Simulation summary

crystal	symmetry	theory	bulk elastic modulus [GPa]
Fe2CoGa	F-43m	r2SCAN	172
Sc2Co3Ga	R-3m	r2SCAN	124
Ba2 Ga3 Se6 Te2 Tl1	P2/m	r2SCAN	26
La1 Pd3 S4	Pm-3n	LDA	125
Ge1 Pa1 Sn1	Cmcm	PBEsol	101
Fe1 Ni1 Pt2	P4/mmm	r2SCAN	232
Li2 S4 Sn1 Zn1	Pmn2$_{1}$	r2SCAN+rVV10	45
Hf5 In3 N3	R3m	r2SCAN	148
Rb3Nb8O12	I4mm	r2SCAN	104
N9 Sc1 Ti8	I4/mmm	r2SCAN	285
Al1 Ga1 Ge1 Ti1	P4/nmm	LDA	123
Co1 Mn3 Si4	R3	r2SCAN	186
Bi1 C6 Ge4 Hf12 Pb1	P-6	r2SCAN	151
Bi1 In1 S2	P2$_{1}$/m	r2SCAN+rVV10	48
CaAl2SiO6	P-1	r2SCAN	144
VW8In	R3m	r2SCAN	267